Calculations on the (100) surface plane of ZnHf2 (I4/mmm) (slab thickness = 11.2 Å) with PBEsol yield an electron work function of 3.75 eV.

With HSE06, we obtain for the (10-11) surface plane of Co2Sb3 (R-3c) (slab thickness = 10.5 Å) an electron work function of 4.66 eV.

Calculations on substitutional germanium on the bismuth site (Ge_Bi) in a sheet of SiBiTe3 (substituted fraction x = 1/6) with r²SCAN+rVV10 yield an electron work function of 5.32 eV.

With HSE06, we obtain for the (001) surface of V11Fe (Immm) (12.4 Å film) an electron work function of 5.00 eV.

With HSE06, we obtain for the (101) surface plane of PtRu2Ti3 (P4/mmm) (slab thickness = 11.7 Å) an electron work function of 3.60 eV.

With BLYP, we obtain for the (110) surface plane of InNiRhMg (F-43m) (slab thickness = 8.8 Å) an electron work function of 3.98 eV.

Calculations on a film with its surfaces parallel to the (100) planes of Ni2Si (around 8 Å in thickness) with r2SCAN yield an electron work function of 4.83 eV.

With LDA, we obtain for the (010) surface plane of In5Au3Sb (Imm2) (slab thickness = 13.9 Å) an electron work function of 4.29 eV.

With HSEsol, we obtain for the (100) surface plane of BiSnIn (I4mm) (slab thickness = 5.4 Å) (remark: doubtful) an electron work function of 3.89 eV.

With HSE06, we obtain for the (10-10) surface plane of Al3IrRu2Sc3 (P-62m) (slab thickness = 5.9 Å) an electron work function of 3.75 eV.

Calculations on the (11-20) surface plane of Al2AgPtTi2 (P-6m2) (slab thickness = 6.6 Å) with HSE03 yield an electron work function of 4.74 eV.

Calculations on the (11-20) surface plane of BiSc6O12 (R-3) (slab thickness = 9.4 Å) with HSE06 yield an electron work function of 6.34 eV.

Calculations on a film with its surfaces parallel to the (11-20) planes of Hg2La (ca. 8 Å thick, outermost mercury exchanged for copper) with PBEsol yield an electron work function of 3.28 eV.

With PBEsol, we obtain for the (110) surface plane of Rh3MnHf4 (P4/mmm) (slab thickness = 11.4 Å) an electron work function of 4.25 eV.

With r2SCAN, we obtain for the (110) surface plane of Ir2FeTi3 (P4/mmm) (slab thickness = 10.3 Å) an electron work function of 4.49 eV.

Calculations on the (110) surface of Ta4Nb2C5 (C2/m) (13.5 Å film) with BEEF-vdW yield an electron work function of 3.89 eV.

Calculations on the (110) surface plane of AlNiRuMg (F-43m) (slab thickness = 8.4 Å) with HSE12 yield an electron work function of 4.30 eV.

With HSE12s, we obtain for the (110) surface plane of AgPd2W (P4/mmm) (slab thickness = 5.9 Å) an electron work function of 4.46 eV.

With r²SCAN+D3(BJ), we obtain for a sheet of Bi2PoSe2 (R3m) (3 layers) (remark: doubtful) an electron work function of 6.16 eV.

With r2SCAN, we obtain for the (10-10) surface plane of InCoSc3 (P63/mmc) (slab thickness = 17.7 Å) an electron work function of 3.38 eV.

With LDA, we obtain for the (11-20) surface plane of Au3Pt (P-6m2) (slab thickness = 5.6 Å) an electron work function of 5.37 eV.

Calculations on the (010) surface plane of RhIrW (P21/m) (slab thickness = 6.5 Å) with r²SCAN+SOC yield an electron work function of 5.02 eV.

With HSE06, we obtain for a film with its surfaces parallel to the (110) planes of InFeZr2 (thickness ≈ 9 Å, indices referred to the ordered cell, Ga substituted for the outermost In) an electron work function of 4.05 eV.

With LDA, we obtain for the (001) surface of Mg5Pt6In (Immm) (12.5 Å film) an electron work function of 4.13 eV.

Calculations on the (110) surface plane of PtRh2V3 (P4/mmm) (slab thickness = 7.6 Å) with r2SCAN yield an electron work function of 4.73 eV.

Calculations on a sheet of TaMoS4 (Pc) (2 layers) with TASK yield an electron work function of 6.06 eV.

Calculations on the (11-20) surface of Nb2CSb (R-3m) (8.2 Å film) with HSE06 yield an electron work function of 4.04 eV.

Calculations on the (110) surface plane of In4Ag (I4/mmm) (slab thickness = 7.0 Å) with PBEsol yield an electron work function of 4.16 eV.

Calculations on the (100) surface of FePdP (P4/nmm) (10.8 Å film) with r2SCAN yield an electron work function of 4.88 eV.

Calculations on the (11-20) surface plane of NiFe2Mn (P3m1) (slab thickness = 6.1 Å) with r2SCAN (remark: doubtful: the cells may differ in a second way, such as a distortion that only some of them made, so their differences needn't come from the stated change) yield an electron work function of 3.81 eV.

Calculations on the (100) surface plane of Ni13V2 (P-1) (slab thickness = 8.5 Å) with optPBE-vdW yield an electron work function of 4.85 eV.

Calculations on the (100) surface of CoPt2 (I4/mmm) (5.4 Å film) with vdW-DF-cx yield an electron work function of 5.10 eV.